DFT results

- Mg2Al2O5 in Ima2: SevenNet-l3i5 (machine-learned potential) volume 10.0 Å³ per atom